DFT (PBE) gives NiAs-type molybdenum mononitride [P6₃/mmc] (at 2.5 GPa) a D(E) averaged from about 0.2 eV below to about 0.2 eV above EF of 0.480 states/eV per atom and a mean carrier speed at the Fermi energy of 6.803 10⁵ m/s.
LAK gives NbRuBa₂O₆ [P4/mmm] a D(E) averaged from about 0.2 eV below to about 0.2 eV above EF of 0.195 states/eV per atom, a spin polarisation near the Fermi level of -82.38 % and a largest atomic spin magnetic moment of 0.836 μB.